Calculated properties

unsupported (001) nanosheet comprising 6 cationic layers of orthorhombic Pca21-Hf$_{0.5}$Zr$_{0.5}$O$_{2}$, polar axis: c, cation order: alternating Hf/Zr planes, cell: 1×2 (53 Å²), adsorbates per cell: 1 OH⁻ (positive face) and 1 H⁺ (negative face) / r2SCAN on r2SCAN+rVV10 geometries (remark: not checked against measurements; includes the effect of the field from its faces' net charge; rough, as the bare film leaves this phase) / H$_{2}$O uptake energy of the bare film, normalised to the number of charge pairs placed on its faces (negative if favourable) 0.285 eV